Calculated properties

| Compound | Case | Method | Remark | log₁₀ of the equilibrium fractional surface coverage of the undissociated molecule at 400 °C, reactions excluded |
|---|---|---|---|---|
| amorphous SiO2 with 4.1 OH per nm² | MoO2Cl2 adsorbed on a full inhibitor layer of trimethoxy(phenyl)silane (bound by SiPh(OMe)3 + H* → SiC8H11O2* + CH4O; 2.1 per nm²), less one molecule per cell,, 1.45 nm² cell, gas at 10 Pa | transition-state theory on r2SCAN+rVV10 | not checked against measurements; one patch of a glass that a learned potential made; the reference layer relaxed to a lower form; the slab has a lower form; with estimated vibrations | -6.5 |